| crystal | symmetry | case | method | remark | A_iso(¹⁰³Rh) [MHz] | anisotropic ¹⁰³Rh hyperfine constant b (A∥ = a + 2b) [MHz] |
|---|---|---|---|---|---|---|
| monoclinic hafnia | No. 14 | Rh interstitial (Rh_{i}), charge 0, spin 1/2, about C1 symmetry, nucleus: Rh with 5 O at 2.11 to 2.44 Å and 2 Hf at 2.46 to 2.52 Å, part of the defect and with the most spin | r2SCAN on HSE06 geometries | transition-metal guests' couplings missed their lab check; this charge is never the stable one; the orbital term is left out, and may be large | 125 | 22.5 |
| diamond cubic Si | Fd-3m | interstitial Rh, charge +1, spin 1, about Td symmetry, nucleus: Rh with 10 Si at 2.45 to 2.75 Å, part of the defect and with the most spin | DD-PBE0 on HSE06 geometries | transition-metal guests' couplings missed their lab check; the orbital term is left out, and may be large | 20.3 | 0.00 |